Computed values

DD-PBE0 on HSE06 geometries run on B4 OZn, pair made of substitutional silver on the zinc site and a zinc vacancy, q = +1, S = 1, approximate C1 symmetry (remark: the ground state is unsure) finished: N↑ − N↓ summed over all Ag atoms = 0.01 electrons, N↑ − N↓ summed over all O atoms = 1.96 electrons, N↑ − N↓ summed over all Zn atoms = 0.04 electrons
HSE06 hybrid DFT run on MgO (Fm-3m), Ag on Mg's site, charge +2, spin 1/2, about D4h symmetry finished: N↑ − N↓ summed over all Ag atoms = 0.31 electrons, N↑ − N↓ summed over all Mg atoms = 0.00 electrons, N↑ − N↓ summed over all O atoms = 0.69 electrons
HSE06 hybrid DFT run on rutile SnO2 (P42/mnm), Ag on Sn's site, charge -1, spin 1, about D2h symmetry finished: N↑ − N↓ summed over all Ag atoms = 0.89 electrons, N↑ − N↓ summed over all O atoms = 1.10 electrons, N↑ − N↓ summed over all Sn atoms = 0.01 electrons
HSE06 hybrid DFT run on 3C-CSi, substitutional silver on the silicon site, 3C polytype, -1 charge state, S = 1, approximately C_3v symmetry finished: N↑ − N↓ summed over all Ag atoms = 0.34 electrons, N↑ − N↓ summed over all C atoms = 1.53 electrons, N↑ − N↓ summed over all Si atoms = 0.13 electrons